{"compound": "gaseous CHFClI", "system": "name: chlorofluoroiodomethane", "method": "ωB97M-V without VV10//ωB97X-D3(BJ)", "remark": "not checked against measurements", "isotropic static electronic polarizability [Å³]": 9.49}
{"compound": "gaseous Mo(CO)4(SMe2)", "system": "name: tetracarbonyl(dimethyl sulfide)molybdenum", "method": "ωB97M-V without VV10//ωB97X-D3(BJ)", "remark": "not checked against measurements", "isotropic static electronic polarizability [Å³]": 23.3}